Computed values

atomic F adlayer on Si-terminated NbSi$_2$(10-12), in-plane cell area 1.53 nm² by r2SCAN+rVV10//rev-vdW-DF2 (remark: not checked against measurements; the surface itself rearranges) → E$_f$ per adsorbate at 7.8 nm⁻² (average, referenced to F$_2$(g)) -4.25 eV, E$_f$ per adsorbate at 9.8 nm⁻² (average, referenced to F$_2$(g)) -4.20 eV, E$_f$ per adsorbate at 11.7 nm⁻² (average, referenced to F$_2$(g)) -4.18 eV, E$_f$ per adsorbate at 13.7 nm⁻² (average, referenced to F$_2$(g)) -4.15 eV
amorphous InGaZnO4 of low density (5.53 g/cm³), O atom (bonded to 2 In and 2 Zn; 3.04 Å from the defect) at an O vacancy holding two H (charge 0; as two H on metals; the missing O was bonded to 1 In and 2 Ga; nearest metals Ga at 1.6 Å, In at 2.2 Å, Ga at 2.5 Å, Zn at 2.9 Å and Ga at 3.6 Å) by HSE06 on r2SCAN geometries (remark: such values missed their lab check; a learned potential made the glass) → ¹⁷O NMR quadrupolar coupling parameter C_Q -4.88 MHz
the reaction CH3C(C)CH3* → CH3C(C)CH2* + H* on Ru(0001) by optB88-vdW//rev-vdW-DF2 (remark: not checked against measurements) → ΔE$_r$ (each adsorbed species calculated separately) -0.12 eV
SiO2 on Si0.5Ge0.5(001) strained to Si, added N atom (bonded to 2 Si at 1.63 Å with an angle of 140°; 0.1 Å into the Si0.5Ge0.5 from the interface) at an O vacancy with added N (charge -1; 0.1 Å into the Si0.5Ge0.5 from the interface) in a stack by HSE06 (remark: one small model of the interface; the alloy is an ordered stand-in; includes a wider rearrangement of the stack; atoms move off their sites) → ground-state intrinsic atomic orbital charge q$_{IAO}$ of N -1.15 e